At the HSE06+D3(BJ) level, 1T-NbSe₂ (uniaxial strain ∥ [11̄00]: -0.75%) shows a density of states within about 0.2 eV of the Fermi energy of 0.412 states/eV per atom, an average vF of 6.580 10⁵ m/s, a strain energy of 0.585 meV atom⁻¹ and a σ_uniaxial (tensile > 0) of -1.175 GPa. According to HSE06, PbSi3C3Sn [Pm] (-1% biaxial strain in the (001) plane) has a density of states within about 0.2 eV of the Fermi energy of 0.236 states/eV per atom, a strain energy of 2.881 meV atom⁻¹ and an average in-plane stress (σxx + σyy)/2 (tensile > 0) of -2.887 GPa. At the AM05 level, tetragonal Pt₂Si (uniaxial strain ∥ [001]: -1%) shows a density of states within about 0.2 eV of the Fermi energy of 0.263 states/eV per atom, an average vF of 9.902 10⁵ m/s, a strain energy of 0.896 meV atom⁻¹ and a σ_uniaxial (tensile > 0) of -1.824 GPa. At the r2SCAN level, HfPt2Ga [P63/mmc] shows a density of states within about 0.2 eV of the Fermi energy of 0.382 states/eV per atom. At the MVS level, rhombohedral Ag₅Sn [R32] ((101̄0) biaxial strain, ε = +1.2%) shows a density of states within about 0.2 eV of the Fermi energy of 0.272 states/eV per atom. According to LDA, tetragonal LaAg₂Al₂ [I4/mmm] (at a pressure of 6 GPa) has a density of states within about 0.2 eV of the Fermi energy of 0.590 states/eV per atom. According to rVV10, hexagonal TiSTe [P6̄m2] (at a pressure of 4.5 GPa) has a density of states within about 0.2 eV of the Fermi energy of 0.837 states/eV per atom, a spin polarization near the Fermi level of 24.42 % and a highest spin magnetic moment among all atomic sites of 0.188 μB. At the LDA level, cubic TaVMoRh [F4̄3m] shows a density of states within about 0.2 eV of the Fermi energy of 1.151 states/eV per atom and an average vF of 2.632 10⁵ m/s. According to HSEsol, rhombohedral BaMgPdCd [R3m] has a density of states within about 0.2 eV of the Fermi energy of 0.525 states/eV per atom, an average vF of 6.027 10⁵ m/s, a polycrystalline shear modulus in the Voigt-Reuss-Hill approximation of 14.47 GPa, an aggregate Young's modulus Y (VRH) of 38.33 GPa, an elastic constant C11 of 71.64 GPa and an elastic constant C12 of 36.61 GPa. At the r2SCAN level, orthorhombic NbRh₅ [Cmmm] shows a density of states within about 0.2 eV of the Fermi energy of 0.759 states/eV per atom. According to HSE06, tetragonal TaFeRh₂ [P4/mmm] (using the TaRuRh₂ cell parameters) has a density of states within about 0.2 eV of the Fermi energy of 0.256 states/eV per atom, a spin polarization near the Fermi level of -56.46 % and a highest spin magnetic moment among all atomic sites of 3.159 μB. At the LDA (VWN) level, tetragonal CaNb₂Pt₂ [I4/mmm] shows a density of states within about 0.2 eV of the Fermi energy of 1.047 states/eV per atom. According to r2SCAN, TiN has a density of states within about 0.2 eV of the Fermi energy of 0.408 states/eV per atom, an average vF of 7.259 10⁵ m/s, a directionally averaged bare plasma frequency of 7.849 eV and an orientationally averaged ρλ figure of merit of 6.037 10⁻¹⁶ Ω m². When TiN (Fm-3m) is measured, the plasma energy is 7 eV. According to optB88-vdW, tetragonal RhPdZnAl [P4mm] has a density of states within about 0.2 eV of the Fermi energy of 0.319 states/eV per atom and an average vF of 5.806 10⁵ m/s. According to HSE06, tetragonal HfRu₂P₂ [I4/mmm] has a density of states within about 0.2 eV of the Fermi energy of 0.256 states/eV per atom. At the PBEsol+SOC level, ScTa2Ru3 [P4/mmm] shows a density of states within about 0.2 eV of the Fermi energy of 0.724 states/eV per atom.